r2SCAN+rVV10 gives Na2Ba4C12H7 [P-3m1] a ΔHf of -0.30 eV per atom. r2SCAN+rVV10 gives BH2O5P(-111) surface [P1] a surface formation energy of 0.74 J m-2.